DFT results

Li2Mg3Si2 in P2/m, elements: metals; DFT (r2SCAN); formation energy of the most stable exchange antisite pair -0.07 eV